At the r2SCAN level, B2 C2 Mg1 (I4/mcm) (remark: doubtful) shows a directionally averaged hole effective mass (harmonic mean) of 0.379 m0.

According to PBEsol, Hf1 Ir2 Sc3 (Fmm2) (remark: without LO-TO splitting) has a highest optical phonon frequency at Γ of 239 1/cm.

According to PBEsol, Cu2AgC3N3S3 (Cm) has a V/N of 18 A^3/atom.

At the PBEsol level, HgSb2Te2Cl2 (C2/m) shows a formation energy per atom of -0.4 eV per atom.

At the HSE06+D3(BJ) level, Cd1 S3 Sn1 (R$\bar{3}$) (fixed ZnSnS$_3$ cell) shows a lowest zone-center optical phonon frequency (negative if imaginary) of 49.17 1/cm.

At the HSE06 level, Al1 As4 Ga2 In1 (I$\bar{4}$) shows a calculated E$_g$ (direct) of 1.383 eV.

According to r2SCAN, Li1 Sb4 Y2 (P$\bar{4}$m2) has a formation energy per atom of -0.8 eV per atom.

At the PET-OMat-S (machine-learned potential) level, Cu1 Rh4 (I4/m) shows a V/N of 14 A^3/atom.

At the MACE-MPA-0 (machine-learned potential) level, Cs1 K1 Se1 (P4$_2$/mmc) shows a bulk elastic modulus of 19 GPa.

According to HSE06, AgSO3 (P21/m) has a V/N of 13 A^3/atom.

At the rev-vdW-DF2 level, As4 Ca2 Cs3 Rb1 Sr2 (Fmm2) shows a calculated VBM–CBM gap of 1.0 eV.

According to HSE12s, Ni1 Ta1 (Cmcm) has a DOS within ~0.2 eV of E$_F$ of 0.561 states/eV per atom and an average Fermi velocity of 3.253 10⁵ m/s.

At the PBEsol level, wurtzite cadmium(II) oxide (P6$_3$mc) (ε = +2% along [1$\bar{1}$00], all other strain components zero) shows a lowest zone-center optical phonon frequency (negative if imaginary) of 57.51 1/cm.

According to r²SCAN+SOC, Ir7 Ti1 (Fm$\bar{3}$m) (+2% equibiaxial strain in (001), other strain components zero) has a DOS within ~0.2 eV of E$_F$ of 0.670 states/eV per atom, a strain energy of 26.79 meV/atom and a mean biaxial stress (tension positive) of 14.31 GPa.

At the PBEsol level, Na2LaAgI6 (P-3m1) shows an average ε$_∞$ of 2.873, a long-wavelength refractive index n$_∞$ averaged over polarisation directions of 1.695 and an optical anisotropy Δn (n$_e$ − n$_o$) of 0.121.

According to r²SCAN+rVV10, WNi2 (Immm) (+1% biaxial strain in the (001) plane) has a V/N of 12 A^3/atom.

According to PBEsol, Al3 Ni2 Ti1 (P4/mmm) has a DOS within ~0.2 eV of E$_F$ of 0.558 states/eV per atom, a direction-averaged Drude plasma frequency of 4.345 eV, an unscreened plasma energy in the basal plane of 4.602 eV, a Drude plasma frequency for light polarized along c of 3.780 eV, an orientationally averaged ρλ figure of merit of 11.88 10⁻¹⁶ Ω m² and a resistivity–mean free path product in the basal plane of 9.994 10⁻¹⁶ Ω m².

According to r2SCAN, As3 Ga1 In3 Sb1 (Pm) has a lattice parameter a of 7.496 Å, a b-axis length of 4.316 Å, a c of 7.515 Å, a mass density of 5.509 g cm⁻³, an average nearest-neighbor distance of 2.587 Å and an interaxial angle β in the conventional cell of 109.4 degrees.

According to HSE12, Ir5Ni (P4/mmm) (-1% biaxial strain in the (110) plane) has a V/N of 13 A^3/atom.

At the PBEsol level, In1 Sr1 Zn3 (I4mm) shows a bulk elastic modulus of 54 GPa.

At the TASK level, Hg3 Se7 Zn4 (I$\bar{4}$m2) (fixed Hg$_3$Zn$_4$S$_7$ cell) shows a calculated E$_g$ (direct) of 1.513 eV.

At the PBEsol level, Bi2 La2 P1 Sb1 Y2 (P2/m) (biaxial ε$_∥$ = -2.4%, (100) plane) shows a DOS within ~0.2 eV of E$_F$ of 0.189 states/eV per atom, a strain energy of 9.743 meV/atom and a mean biaxial stress (tension positive) of -2.189 GPa.

According to LDA, 4H-tin(IV) sulfide has a V/N of 22 A^3/atom.

According to r²SCAN+D3(BJ), As1 Na1 S2 (Cc) has an average ε$_∞$ of 5.085 and a long-wavelength refractive index n$_∞$ averaged over polarisation directions of 2.255.